Simulation summary

DFT-r2SCAN run on inverse perovskite Ti3InC finished: ρ_calc = 5.92 g cm⁻³, energy relative to the most stable decomposition products = -10 meV atom⁻¹, E_coh per atom = 5.45 eV per atom, D(EF) = 0.63 per eV per atom